Calculated properties

[HSE12] scandium(III) bromide [R3̄, rhombohedral], atomically thin sheet, 1-layer slab: calculated bandgap = 4.79 eV [measured: bulk ScBr3 (R-3): optical gap 3.5 eV (p to d band edge, approximate, optical absorption)]
[DFT-PBEsol] CaRu₂CP [Cmcm, orthorhombic]: calculated bandgap = 0.00 eV
[HISS] Al₅P₃As₂, film, in (010) orientation,, ~8 Å thick ({110} of the parent cubic lattice), outermost As replaced by N: calculated bandgap = 2.33 eV
[HSE12] SrMnTeO6 [P312], (11-20) surface, 10.2 Å film: calculated bandgap = 3.64 eV